Simulation summary

decomposition of surface-bound CCC to surface C2 and a C adatom on Si-terminated tetragonal WSi2(112) was studied in harmonic transition-state theory on r²SCAN+rVV10//rev-vdW-DF2 (remark: the same calculation in rev-vdW-DF2 missed its lab check on barriers; the surface itself rearranges), where its log10 of the rate constant of the forward reaction in s⁻¹ at 200 °C equals -8.6, its log10 of the rate constant of the forward reaction in s⁻¹ at 300 °C equals -4.8, its log10 of the rate constant of the forward reaction in s⁻¹ at 400 °C equals -2.1 and its log10 of the reverse rate constant in s⁻¹ at 300 °C, per site at unit coverages equals 4.6.

a 5-atom In cluster on Ru(0001), with a full layer of H in fcc hollows (lowest-energy structure found, unreacted with the surface) was studied in DFT (PBEsol) (remark: the same calculation in r2SCAN+rVV10 missed its lab check; a larger cell may hold a lower, longer shape), where its Eb/n relative to isolated adatoms (positive = attractive) equals 0.10 eV, its dissociation energy for loss of one atom as an isolated adatom equals 0.18 eV, its average energy per atom needed to remove all atoms of the cluster from the surface to vacuum as free atoms equals 2.66 eV and its fragmentation energy into adsorbed clusters of 3 and 2 atoms equals 0.20 eV.